- RuRh<sub>4</sub>Pd (P4/mmm): r2SCAN meta-GGA CIE L* 91, CIE 1976 a* coordinate 0.00, b* coordinate in CIELAB colour space 2, metric chroma C*<sub>ab</sub> 2
- Mg<sub>14</sub>NiSn (P-6m2): r2SCAN meta-GGA CIE L* 93, CIE 1976 a* coordinate -1, b* coordinate in CIELAB colour space -1, metric chroma C*<sub>ab</sub> 1
- YRuCu (Cmcm): r2SCAN meta-GGA CIE L* 81, CIE 1976 a* coordinate 1, b* coordinate in CIELAB colour space 1, metric chroma C*<sub>ab</sub> 2
- Sr<sub>10</sub>Al<sub>4</sub>Si<sub>6</sub>O (Immm): r2SCAN meta-GGA CIE L* 70, CIE 1976 a* coordinate 1, b* coordinate in CIELAB colour space 2, metric chroma C*<sub>ab</sub> 2
- La<sub>8</sub>Ag<sub>2</sub>Al (C2/m): r2SCAN meta-GGA CIE L* 86, CIE 1976 a* coordinate -1, b* coordinate in CIELAB colour space 4, metric chroma C*<sub>ab</sub> 4
- YMgPt<sub>4</sub> (F-43m): r2SCAN meta-GGA CIE L* 79, CIE 1976 a* coordinate -4, b* coordinate in CIELAB colour space -3, metric chroma C*<sub>ab</sub> 5
- Sr<sub>3</sub>Ga<sub>3</sub>Si<sub>2</sub> (Cmcm): r2SCAN meta-GGA CIE L* 72, CIE 1976 a* coordinate 2, b* coordinate in CIELAB colour space -3, metric chroma C*<sub>ab</sub> 4
- CaLa2Al (P4/mmm): r2SCAN meta-GGA CIE L* 80, CIE 1976 a* coordinate 2, b* coordinate in CIELAB colour space 5, metric chroma C*<sub>ab</sub> 6